m-HfO2(-111) with surface hydroxyls present as bridging OH (2.3 nm⁻²) and terminal OH (2.3 nm⁻²), reaction MoO2Cl2 → MoO2Cl* + Cl* at a full inhibitor layer of (dimethylamino)trimethylsilane (bound by SiMe3(NMe2) + H* → SiC3H9* + C2H7N; 3.1 per nm²), 1.31 nm² cell, gas at 10 Pa; transition-state theory on HSE06-D3(BJ)//r2SCAN+rVV10 (remark: not checked against measurements; from a constrained structure, not a true saddle; in the adsorbed product the ligand only bridges to the surface; the product can fall back, so it assumes a further step that takes 1 s; the top may be a constrained point on the way into the layer; the top of the way in, as none of the reaction's own was located; with estimated vibrations); lg(r_net / s⁻¹) per site, competing pathways excluded, T = 250 °C: -7.9; lg(r_net / s⁻¹) per site, competing pathways excluded, T = 400 °C: -9.1; lg(r_net / s⁻¹) per site, competing pathways excluded, T = 550 °C: -9.8
clean TiN(100) surface, bis(ethylcyclopentadienyl)ruthenium adsorbed on a full inhibitor layer of acetone (bound by acetone → C3H5O* + ½ H2; 3.4 per nm²), less one molecule per cell,, 1.78 nm² cell; transition-state theory on optB88-vdW//r2SCAN+rVV10 (remark: not checked against measurements; with estimated vibrations); molecular desorption activation energy from the local Arrhenius slope at 250 °C: 1.20 eV; log10 of the rate constant for non-dissociative desorption in s⁻¹ at 150 °C: 3.9; log10 of the rate constant for non-dissociative desorption in s⁻¹ at 250 °C: 6.6; log10 of the rate constant for non-dissociative desorption in s⁻¹ at 350 °C: 8.5